compound & space group & case & functional & remark & result \\
\hline
Mg$_{2}$TiAl intermetallic & P4/mmm, No. 123 & at the lattice parameters of Mg$_{2}$TiSn & rSCAN & - & D(E) averaged from about 0.2 eV below to about 0.2 eV above E$_{F}$ 0.586 states/eV per atom; Fermi-surface average of v$_{F}$ 3.755 10⁵ m/s \\
LaAuN & P4/nmm & - & HISS & - & D(E) averaged from about 0.2 eV below to about 0.2 eV above E$_{F}$ 0.183 states/eV per atom; G$_{VRH}$ 60.54 GPa; Hill-averaged Young's modulus 155.2 GPa; second-order elastic constant C$_{11}$ 202.3 GPa; second-order elastic constant C$_{12}$ 91.88 GPa; second-order elastic constant C$_{13}$ 70.23 GPa \\
TiNbAl2 & P4/mmm & - & MS1 & - & D(E) averaged from about 0.2 eV below to about 0.2 eV above E$_{F}$ 0.578 states/eV per atom; Fermi-surface average of v$_{F}$ 4.837 10⁵ m/s \\
magnesium lanthanum palladium germanide (MgLaPd$_{2}$Ge$_{2}$) & P-3m1, No. 164 & - & SCAN & - & D(E) averaged from about 0.2 eV below to about 0.2 eV above E$_{F}$ 0.496 states/eV per atom \\
lanthanum mercury silicide (LaHgSi) & I4$_{1}$md, No. 109 & - & HSE06 & - & D(E) averaged from about 0.2 eV below to about 0.2 eV above E$_{F}$ 0.430 states/eV per atom; G$_{VRH}$ 51.93 GPa; Hill-averaged Young's modulus 128.1 GPa; second-order elastic constant C$_{11}$ 137.3 GPa; second-order elastic constant C$_{12}$ 45.50 GPa; second-order elastic constant C$_{13}$ 46.71 GPa \\
ThSiSe & I4/mmm, No. 139 & +4.5% shear, axes [110] and [001] & r²SCAN & - & D(E) averaged from about 0.2 eV below to about 0.2 eV above E$_{F}$ 0.111 states/eV per atom; ΔE vs. the undeformed cell 9.108 meV atom⁻¹; shearing stress (τ) 2.738 GPa \\
Sn5Si2C & P3m1 & at 4 GPa & r²SCAN & - & D(E) averaged from about 0.2 eV below to about 0.2 eV above E$_{F}$ 0.184 states/eV per atom \\
Ba$_{2}$AlAu intermetallic & P3m1, No. 156 & - & HSE06 & - & D(E) averaged from about 0.2 eV below to about 0.2 eV above E$_{F}$ 0.922 states/eV per atom; Fermi-surface average of v$_{F}$ 3.037 10⁵ m/s \\
HfPt$_{2}$Ga intermetallic & P6$_{3}$/mmc, No. 194 & (11-20) biaxial strain, ε = +1.5% & HSE06 & - & D(E) averaged from about 0.2 eV below to about 0.2 eV above E$_{F}$ 0.301 states/eV per atom; ΔE vs. the undeformed cell 7.608 meV atom⁻¹; average in-plane stress (σ$_{xx}$ + σ$_{yy}$)/2 (tensile > 0) 4.561 GPa \\
NbTaW2Si2 & Fmm2 & - & PBEsol & - & D(E) averaged from about 0.2 eV below to about 0.2 eV above E$_{F}$ 0.757 states/eV per atom; G$_{VRH}$ 120.2 GPa; Hill-averaged Young's modulus 311.1 GPa; polycrystalline Poisson's ratio ν (Hill average) 0.294; isotropic aggregate V$_{P}$ 5.669 km/s; transverse wave speed c$_{T}$ in a polycrystalline solid 3.060 km/s \\
Co$_{5}$Ni intermetallic & P4/mmm, No. 123 & at the lattice parameters of Rh$_{5}$Ni & HSE06 & doubtful: the run may have ended in a false, metastable or unconverged electronic or spin state & D(E) averaged from about 0.2 eV below to about 0.2 eV above E$_{F}$ 0.422 states/eV per atom; spin polarisation near the Fermi level -51.17 %; highest spin moment of any atom 2.111 μ_B \\
Mg4CuGa & I422 & - & r²SCAN & - & D(E) averaged from about 0.2 eV below to about 0.2 eV above E$_{F}$ 0.351 states/eV per atom \\